* monoclinic ZrO2 (P21/c), N on O's site: HSE06 metastable ε(4+/3+) − Ev 1.65 eV, metastable Ec − ε(4+/3+) 3.56 eV, metastable ε(3+/2+) − Ev 1.32 eV, metastable Ec − ε(3+/2+) 3.89 eV, metastable ε(2+/1+) − Ev 1.93 eV, metastable Ec − ε(2+/1+) 3.27 eV
* ferroelectric orthorhombic hafnia, W_Hf: r2SCAN metastable ε(1-/2-) − Ev 4.32 eV, metastable ε(2-/3-) − Ev 4.25 eV
* HfZrO4 (HZO) (Pc), Sr_Hf–Sr_Hf center, modeled as an ordered alloy: r2SCAN metastable ε(1-/2-) − Ev 0.44 eV, metastable ε(2-/3-) − Ev 0.85 eV
* alpha-aluminum oxide (R-3c), O_i–H_i center: r2SCAN (remark: the host may rearrange around H_i–O_i(-3)) metastable ε(2-/3-) − Ev 4.45 eV